formula  space group  system  method  remark  isotropic ⁴⁵Sc hyperfine coupling constant A_iso [MHz]  anisotropic hyperfine constant b of ⁴⁵Sc (A∥ = a + 2b) [MHz]
4H-SiC  P63mc  B–Sc defect pair (B_Si–Sc_Si), 4H polytype, charge -1, spin 1/2, on the hexagonal site of Si and the quasi-cubic site of Si, about Cs symmetry, nucleus: Sc with 5 C at 2.09 to 2.81 Å, part of the defect, 2.15 Å from the atom with the most spin  PBEsol on HSE06 geometries  transition-metal guests' couplings missed their lab check  36.4  28.2